Computed values

Within r2SCAN, tetragonal Ba$_2$PtIn$_7$ (space group No. 115) is found to have a n(Ba 5p) per atom summed over filled states of 6.0, a centre of gravity of the occupied Ba 5p states with respect to the Fermi energy of -13.97 eV, a n(Pt 5d) per atom summed over filled states of 9.2, a centre of gravity of the occupied Pt 5d states with respect to the Fermi energy of -2.55 eV, a n(In 5s) per atom summed over filled states of 1.1 and a centre of gravity of the occupied In 5s states with respect to the Fermi energy of -5.76 eV.
monoclinic Pt$_3$Ag$_5$ (space group No. 12) was studied in r2SCAN, where its n(Pt 5d) per atom summed over filled states equals 9.1, its centre of gravity of the occupied Pt 5d states with respect to the Fermi energy equals -2.89 eV, its n(Ag 4d) per atom summed over filled states equals 9.9 and its centre of gravity of the occupied Ag 4d states with respect to the Fermi energy equals -4.65 eV.
trigonal LiInHfCl$_6$ (space group No. 163) was studied in r2SCAN+rVV10, where its n(In 5s) per atom summed over filled states equals 1.9, its VBM-referenced center of mass of the occupied In 5s partial DOS equals -1.91 eV, its n(In 5p) per atom summed over filled states equals 0.7, its n(Hf 5d) per atom summed over filled states equals 2.4, its n(Cl 3p) per atom summed over filled states equals 5.4 and its VBM-referenced center of mass of the occupied Cl 3p partial DOS equals -3.09 eV.
Within r2SCAN+U, trigonal PbZnMnF$_6$ (space group No. 163) is found to have a n(Pb 6s) per atom summed over filled states of 1.9, a VBM-referenced center of mass of the occupied Pb 6s partial DOS of -5.77 eV, a n(Pb 6p) per atom summed over filled states of 0.6, a VBM-referenced center of mass of the occupied Pb 6p partial DOS of -4.86 eV, a n(Zn 3d) per atom summed over filled states of 10 and a VBM-referenced center of mass of the occupied Zn 3d partial DOS of -4.66 eV.